First-principles data

| compound | space group | case | method | remark | result |
|---|---|---|---|---|---|
| Mg2 N3 Ta1(010) surface | C2/m, no. 12 | 13.9 Å thick film | DFT-r2SCAN | - | EA 4.09 eV |
| Mg5CdS6 | C2/m | - | SevenNet-l3i5 (machine-learned potential) | - | volume per atom 18.5 Å^3/atom |
| Mg3Mn2SnBr18 | P-1 | - | MACE-MPA-0 (machine-learned potential) | - | volume per atom 28.7 Å^3/atom |
| Cd2 Ga6 In1 Sr3 Zn3 | C2, no. 5 | - | PET-MAD-S 1.6 (machine-learned potential) | - | ΔHf -0.42 eV per atom |
| Ga2 S1 Te1 | P6_3mc, no. 186 | freestanding sheet, 1 ML | HSE06+D3(BJ) | doubtful | EA 3.51 eV |
| YPd4P2 | P42/mnm | neutral Y interstitial, 28-atom cell, from the pure elements | optB88-vdW | doubtful: it includes the strain energy of another functional's geometry | formation enthalpy 4.32 eV |
| B2 Ni5 Zr1(100) surface | Immm, no. 71 | 6.7 Å thick film | DFT-PBEsol | - | E_vac − EF 4.54 eV |
| IrB | P4/nmm | (100) surface, 17.1 Å film | r²SCAN+SOC | - | E_vac − EF 5.03 eV |
| Te(010) surface | P2_12_12_1, no. 19 | 12.7 Å thick film | WC | doubtful: it includes the strain energy of another functional's geometry | surface energy γ 0.20 J m⁻² |
| Au1 Ca8 Pt5 | I-4, no. 82 | point defect Cd_{Ca} (3-fold site), substitution level 1/16 | DFT-r2SCAN | - | unit-cell parameter a 8.735 Å; c-axis lattice parameter 8.714 Å; average nearest-neighbor distance at the 3-coordinate dopant site 2.849 Å; change in average atomic volume -1.568 % |
| Mg9InGa2 | P4/mmm | Ge substituting for Ga, 25% Ge | HSE03 | - | DOS near EF (about ±0.4 eV) 0.353 states/eV per atom |
| Al1 As5 In7 Sb3 | Pm, no. 6 | point defect In_{As}^{0} (site 3 of 5), periodic cell with 32 atoms | HISS | doubtful: the moment doesn't fit the electron count, so bands are partly filled on this k-mesh | theoretical E_gap (HOMO-LUMO) 0.000 eV; net spin magnetization integrated over the cell 1.25 μB; largest local magnetic moment (spin contribution) 0.200 μB |